GGA-PBEsol run on Sn3Te4 (#12) finished: E_form = -0.2 eV per atom